At the r2SCAN+rVV10 level, the band of the O-H stretch of hydrogen-bonded OH bonded to Si (one mode per cell) at the reacting site after the step O-HfI3* + H2S → O-HfI2(SH)* + HI (earlier: HfI4 binds at O-H and loses I as HI) on hydroxylated (101) face of α-cristobalite SiO$_{2}$ with 4.9 OH nm⁻² present as single silanols (1.6 nm² supercell) (remark: not checked against measurements; the product may have lower forms) shows an infrared intensity (per cell, field normal to the surface) of 210 km/mol.
According to HSE06 on r2SCAN+rVV10 geometries, a free-standing (112) slab of tetragonal (P42/nmc) HfO$_{2}$ with 8 cation layers (indexed in a 3.6 × 3.6 × 5.2 Å basis, double-sided replacement of oxygen with NH, 1 per side per 36 Å² cell) (remark: not checked against measurements; it may have no barrier to the lower form; sensitive to the arrangement of H; only metastable; the k-mesh can miss a band edge) has an electron affinity (mean of both faces) of 1.25 eV and a calculated band gap (counting any surface states) of 5.25 eV.